{"compound": "CH_ad → Cad + H_ad on the (110) surface of Mo", "method": "RPBE//rev-vdW-DF2", "remark": "not checked against measurements", "reaction energy relative to isolated adsorbed species, without coadsorbate interactions [eV]": 0.16}
{"compound": "clean ruthenium (0001) surface", "system": "reaction [C2H2N3]H* + Ru(EtCp)2 → [C2H2N3]Ru(EtCp)* + EtCpH (Ru(EtCp)2 = bis(ethylcyclopentadienyl)ruthenium) at a full inhibitor layer of 1,2,4-triazole (bound by triazole → C2H3N3*; 3.8 per nm²), less one molecule per cell,, A = 1.57 nm² per cell", "method": "optB88-vdW//r2SCAN+rVV10", "remark": "not checked against measurements", "final-state energy with products adsorbed, relative to reactants at infinite separation [eV]": -0.10}
{"compound": "otherwise H-covered Si(110)", "system": "reaction SnCl2(g) → SnCl2* (addition to dangling bonds; the Sn atom bridges the two sites) at two bonded surface atoms (bare Si and bare Si), 1.25 nm² cell", "method": "HSE06-D3(BJ)//r2SCAN+rVV10", "remark": "not checked against measurements", "reaction energy relative to the separated reactants [eV]": -1.34}
{"compound": "reaction SiN(C(CH3)(NCH(CH3)2))(CH(CH3)2)* → iPr-amd* + Si* on Si-terminated CoSi2(111)", "system": "iPr-amd: N,N'-diisopropylacetamidinate", "method": "rev-vdW-DF2", "remark": "not checked against measurements", "reaction energy relative to isolated adsorbed species, without coadsorbate interactions [eV]": 0.52}
{"compound": "Sc(C2H5)I2(ads) → Sc(C2H4)I2(ads) + H(ads) on Al3Sc(111) with mixed Al/Sc termination", "method": "r2SCAN+rVV10//rev-vdW-DF2", "remark": "this method puts whole depositions too far uphill", "reaction energy relative to isolated adsorbed species, without coadsorbate interactions [eV]": 0.08}
{"compound": "a-Al2O3 with an OH site density of 7.2 sites/nm²", "system": "reaction [C2H3O2]* + Mo(MeCp)(CO)2(NO) → [C2H3O2]Mo(MeCp)(CO)(NO)* + CO (Mo(MeCp)(CO)2(NO) = dicarbonyl(methylcyclopentadienyl)(nitrosyl)molybdenum) at a full inhibitor layer of acetic acid (bound by AcOH + OH* → C2H3O2* + H2O; 5.4 per nm²), less one molecule per cell,, A = 1.11 nm² per cell", "method": "optB88-vdW//r2SCAN+rVV10", "remark": "not checked against measurements; one patch of a glass that a learned potential made; the reference layer relaxed to a lower form; the slab has a lower form", "final-state energy with products adsorbed, relative to reactants at infinite separation [eV]": 0.19, "E(separated products) − E(separated reactants) [eV]": 0.45}
{"compound": "Cu native-oxide surrogate, Cu2O(100) with 5.6 bridging OH per square nanometer", "system": "reaction Ti(NMe2)4 → Ti(NMe2)3* + NMe2* (with further changes of bonds; Ti(NMe2)4 = tetrakis(dimethylamido)titanium), A = 1.43 nm² per cell", "method": "optB88-vdW//r2SCAN+rVV10", "remark": "not checked against measurements; other bonds change too", "final-state energy with products adsorbed, relative to reactants at infinite separation [eV]": -2.05}
{"compound": "a-SiO2 with an OH site density of 4.1 sites/nm²", "system": "reaction [C2F3O2]* + Mo(CO)6 → [C2F3O2]Mo(CO)5* + CO at a full inhibitor layer of CF3COOH (bound by CF3COOH + OH* → C2O2F3* + H2O; 3.4 per nm²), less one molecule per cell,, A = 1.45 nm² per cell", "method": "optB88-vdW//r2SCAN+rVV10", "remark": "not checked against measurements; one patch of a glass that a learned potential made; the slab has a lower form", "final-state energy with products adsorbed, relative to reactants at infinite separation [eV]": 0.33}
{"compound": "NH2(ads) → NH(ads) + H(ads) on RhAl(110) with mixed Al/Rh termination", "method": "r2SCAN+rVV10//rev-vdW-DF2", "remark": "not checked against measurements", "reaction energy relative to isolated adsorbed species, without coadsorbate interactions [eV]": -0.31}
{"compound": "c-C5H5(a) → c-[CCHCHCHCH](a) + H(a) on Mo3Si(110) (Si-terminated)", "method": "optB88-vdW//rev-vdW-DF2", "remark": "not checked against measurements", "reaction energy relative to isolated adsorbed species, without coadsorbate interactions [eV]": 0.10}
{"compound": "splitting of Ir(CH2CHCH2)(CO)* into Ir(CH2CHCH2)* + CO* on the mixed aluminum/iridium-terminated IrAl(110) surface", "method": "optB88-vdW//rev-vdW-DF2", "remark": "this method puts whole depositions too far uphill", "reaction energy relative to isolated adsorbed species, without coadsorbate interactions [eV]": 0.00}
{"compound": "reaction cyclo[CCCHCHCHCH]* → CCHCHCHCHC* on Si-terminated C54-TiSi2(111)", "method": "r2SCAN+rVV10//rev-vdW-DF2", "remark": "not checked against measurements", "reaction energy relative to isolated adsorbed species, without coadsorbate interactions [eV]": 0.99}